Simulation summary

Calculations on the reaction Ir(EtCp)(chd)* → Ir(EtCp)* + chd* on Ir(211) precovered with 1.6 (EtCp) per nm² (1.82 nm² cell, chd: 1,3-cyclohexadiene) with rev-vdW-DF2 yield a r(Ir···C) of the scissile bond in the transition structure of 3.06 angstrom, a TS imaginary mode frequency with a frozen slab (absolute value) of 65 cm⁻¹, a net charge on the adsorbate at the saddle point (Bader partitioning) of -0.44 e and an E_ZPE(TS) − E_ZPE(IS) of -0.06 eV.